r2SCAN meta-GGA run on beta′-MoO3, strained +2.25% in shear between [010] and [001] (remark: doubtful: the cell may not be fully relaxed) finished: mean distance to the nearest neighbour = 1.767 Å
GGA-PBEsol run on AgAl4 in C2/m, on the lattice of AgZn4 finished: mean distance to the nearest neighbour = 2.684 Å, mean distance from the Al site to its 12 nearest neighbours = 2.739 Å
r2SCAN meta-GGA run on trigonal Zn2SSe in P3m1, +1% equibiaxial strain in (0001), other strain components zero finished: mean distance to the nearest neighbour = 2.378 Å, shortest distance from Se to its first shell of neighbours = 2.439 Å, longest distance from Se to its first shell of neighbours = 2.466 Å
HSE06 hybrid DFT run on rutile SnO2, -3.6% equibiaxial strain in (100), other strain components zero finished: mean distance to the nearest neighbour = 2.013 Å, shortest distance from Sn to its first shell of neighbours = 2.013 Å, longest distance from Sn to its first shell of neighbours = 2.013 Å
r2SCAN meta-GGA run on monoclinic In5GaAs2Sb4 in C2, +4.5% equibiaxial strain in (001), other strain components zero finished: mean distance to the nearest neighbour = 2.739 Å, shortest distance from As to its first shell of neighbours = 2.599 Å, longest distance from As to its first shell of neighbours = 2.784 Å
r2SCAN meta-GGA run on monoclinic LuAlNb2O8 in Cm, keeping the LuGaNb2O8 lattice finished: mean distance to the nearest neighbour = 1.919 Å, mean distance from the Al site to its 6 nearest neighbours = 1.996 Å
r2SCAN meta-GGA run on tetragonal TiZnBi in I4/mmm, strained +3.6% in shear between [110] and [001] finished: mean distance to the nearest neighbour = 2.830 Å, shortest distance from Ti to its first shell of neighbours = 2.765 Å, longest distance from Ti to its first shell of neighbours = 3.019 Å
r2SCAN meta-GGA run on cubic TiTaCr4 in F-43m, +2% equibiaxial strain in (110), other strain components zero finished: mean distance to the nearest neighbour = 2.580 Å, shortest distance from Ti to its first shell of neighbours = 2.856 Å, longest distance from Ti to its first shell of neighbours = 3.025 Å